Simulation summary

Compound	Symmetry	System	Theory	Remark	Substitution energy E_sub [eV]
trigonal Ga₃Al₃P₂As₄	P3m1	silicon dopant on a gallium site (site 1 of 3), on 1 of 9 sublattice sites	PBEsol	doubtful	1.19
monoclinic BaCaSb₄	Pm	germanium dopant on an antimony site (site 4 of 4), on 1 of 16 sublattice sites	r2SCAN	doubtful: it includes the strain energy of another functional's geometry	0.30
Sr2RuSnO6	I4/m	V substituting for Ru, 1 in 4	r2SCAN	doubtful: it includes the strain energy of another functional's geometry	-4.76
monoclinic In₂GaAl₃N₆	Cm	carbon dopant on a nitrogen site (next to 3 Al and 1 In), on 1 of 18 sublattice sites	PBEsol+D3(BJ)	doubtful: it includes the strain energy of another functional's geometry	5.00
ZrVF6	I4/mmm	Ti substituting for V, 1 in 4	PBEsol	-	-0.93
trigonal TiSnS₃Se	P3m1	antimony dopant on a tin site, on 1 of 4 sublattice sites	LDA	doubtful: it includes the strain energy of another functional's geometry	0.81
tetragonal Zn₂TeSe	P4̄m2	arsenic dopant on a selenium site, on 1 of 8 sublattice sites	PET-OMAD-S (machine-learned potential)	-	1.47
monoclinic In₄GaAs₅	Cm	nitrogen dopant on an arsenic site (site 1 of 5), on 1 of 15 sublattice sites	PBEsol	-	1.01
CuAl3	P-3m1	Ga substituting for Al (next to 9 Al and 3 Cu), 1 in 27	PET-OMat-S (machine-learned potential)	-	0.13
trigonal LiBaP	P31m	selenium dopant on a phosphorus site (next to 3 Ba and 6 Li), on 1 of 9 sublattice sites	PBEsol	-	-0.56
MoAlB MAB phase	Cmcm	lead dopant on an aluminum site, on 1 of 10 sublattice sites	PBEsol	-	3.22
tetragonal WMoO₆	P4cc	tantalum dopant on a molybdenum site, on 1 of 4 sublattice sites	optB88-vdW	doubtful: it includes the strain energy of another functional's geometry	-1.39
monoclinic Pt₄Ni₄Ge₃Si₅	Pm	iron dopant on a nickel site (next to 4 Pt and 6 Si), on 1 of 8 sublattice sites	PBE	doubtful: it includes the strain energy of another functional's geometry	0.15
trigonal SiGe	P3̄m1	arsenic dopant on a germanium site (next to 4 Si), on 1 of 16 sublattice sites	PBEsol	-	0.45
trigonal CdZn₂Te₃	P3m1	indium dopant on a zinc site (site 1 of 2), on 1 of 8 sublattice sites	PBE	-	0.92
HfZrS3Se	P3m1	Br substituting for S (site 1 of 3), 1 in 12	PET-OMat-S+D3(BJ) (machine-learned potential)	-	0.16